First-principles data

crystal & space group & system & method & remark & EA [eV] & lab value \\
\hline
BaCuSi$_2$P$_3$ & P2$_1$/m & (010)-oriented surface, SiP termination above SiP, from the bulk band edges & HSE06 hybrid DFT & - & 4.27 & - \\
NaTb(SO4)2·H2O & P3121 & (11-20) surface, ending in 2 O (out of 3 O) over O2H2 and NaS2O4, from the bulk band edges & r2SCAN meta-GGA & 4f levels left out & 1.27 & - \\
CdSnSbP & Cc & (11-1) surface, ending in half a plane of Sb over Sn, Sb and Sn, from the bulk band edges & r²SCAN+rVV10 & - & 4.22 & - \\
SrV$_3$O$_7$ & Pnma & (100)-oriented surface, Sr termination above 2 O, O and 2 V, from the bulk band edges & r²SCAN+U & - & 0.89 & - \\
ordered Sr$_{0.5}$Ca$_{0.5}$SnO$_3$ & Pmn2$_1$ & (100)-oriented surface, SrCaO$_2$ termination above 2 O, from the bulk band edges & HSE06 hybrid DFT & - & 1.64 & - \\
Ba3SrIrO6 & R-3c & (11-20) surface, ending in 2 Ba over 2 O, from the bulk band edges & HSE06 hybrid DFT & - & 1.36 & - \\
BeSe & P4$_2$/mnm & (100)-oriented surface, Be termination above Se, from the bulk band edges & r2SCAN meta-GGA & - & 2.90 & - \\
Ca3(BO3)2 & R-3c & (01-12) surface, ending in O over Ca, from the bulk band edges & r2SCAN meta-GGA & - & 0.22 & - \\
ZnInGaTe3S & P1 & (001) surface, ending in half a plane of Ga over Te, from the bulk band edges & HSE06 hybrid DFT & - & 4.14 & - \\
CoMn(PO4)2 & P21/m & (10-1) surface, ending in 2 O over O, from the bulk band edges & HSE06 hybrid DFT & - & 6.60 & - \\
Sr$_2$SmSbO$_6$ & P2$_1$/c & (001)-oriented surface, O termination above 2 Sr, from the bulk band edges & HSE06 hybrid DFT & 4f levels left out & -0.28 & - \\
alpha-cristobalite SiO2 & P41212 & (100) surface, ending in O over Si, from the bulk band edges & HSE06 hybrid DFT & - & 2.77 & SiO2 (amorphous): electron affinity = 0.9 eV (298 K) \\